First-principles data

crystal; space group; theory; result
BaAg2SnTe3Se; P1; HSE06; computed band gap 0.66 eV
Pd2BaP4; I4/mmm; r2SCAN; "states at the Fermi level per eV per atom of its element (Ba 5d) 0.12; states at the Fermi level per eV per atom of its element (Pd 4d) 0.26; states at the Fermi level per eV per atom of its element (P 3p) 0.21"
SnIn2Ba2; C2/m; r2SCAN; mean interband ε2 from 800 to 2500 nm 18
MoBaO4; I41/amd; r2SCAN; "hole mass (in the ab plane) 3.7 m_e; hole mass (along c) 4.8 m_e"
Zn4B6O12Se; I-43m; r2SCAN; "bulk over shear modulus 2.14; longitudinal sound speed 8.40 km/s; transverse sound speed 4.51 km/s; mean sound speed 5.03 km/s; Debye temperature 700 K; minimum lattice thermal conductivity 2.1 W/(m K)"
La2Pt3AuZn4; P-4m2; r2SCAN; "absorption of a small sphere in water (400 to 700 nm) 22 μm²/μm³; absorption of a small sphere in water (700 to 1350 nm) 5.2 μm²/μm³"
Ga11Ni6La5; Cmmm; r2SCAN; "states at the Fermi level per eV per atom of its element (La 5d) 0.38; states at the Fermi level per eV per atom of its element (La 4f) 0.057; states at the Fermi level per eV per atom of its element (Ni 3d) 0.29; states at the Fermi level per eV per atom of its element (Ga 4s) 0.043; states at the Fermi level per eV per atom of its element (Ga 4p) 0.22"
NbNa3O4; C2/m; HSE06; "computed least direct gap 5.65 eV; computed band gap with spin-orbit coupling 5.62 eV"
CoCuCsBr5; P-1; r²SCAN+U+rVV10; volume 29.3 Å³ per atom
Ga4PtRhSc2; Amm2; r2SCAN; "mean Bader charge (Sc) 1.61 e; mean Bader charge (Rh) -1.37 e; mean Bader charge (Pt) -1.71 e; mean Bader charge (Ga) -0.04 e"
MgVB4; Immm; r2SCAN; "mean Bader charge (Mg) 1.68 e; mean Bader charge (V) 1.32 e; mean Bader charge (B) -0.75 e"
Ga12CuMg3; P4/mmm; r2SCAN; "width of hyperbolic range 0.00 eV; mean interband ε2 from 800 to 2500 nm 106"
ThAuCsSe3; Cmcm; r²SCAN+rVV10 shifted to the HSE06 gap; "refractive index at long wavelengths 2.53; electronic permittivity 6.38; refractive index at 589 nm 2.75; birefringence at long wavelengths 0.217; birefringence at 589 nm 0.288; onset of direct absorption at 1 per μm 2.69 eV"
AlTaB; Cmcm; r2SCAN; volume 12.4 Å³ per atom
Y4CuIn3; P4/mmm; r2SCAN; resistivity times mean free path along worst axis 31.8 ×10⁻¹⁶ Ω m²
C6H12Cl6N8O2P6; P-1; r²SCAN+rVV10; "elastic constant (C24) 3.1 GPa; elastic constant (C25) 1.2 GPa; elastic constant (C26) 1.4 GPa; elastic constant (C34) -1.8 GPa; elastic constant (C35) -2.2 GPa; elastic constant (C36) -0.6 GPa"